Compound  Method  Remark  Energy of reaction with all species adsorbed separately [eV]
surface reaction H2O(ads) + O(ads) → 2 OH(ads) on Ir(100)  r²SCAN+rVV10//rev-vdW-DF2  not checked against measurements  -0.59